Calculated properties

With r²SCAN+D3(BJ), we obtain for a sheet of VTe5 (Cmcm) (2 layers thick) an average nearest-neighbor distance ⟨dNN⟩ of 2.772 Å, a thickness t measured between outermost atomic centres of 12.15 Å and an average layer spacing d_avg of 7.178 Å.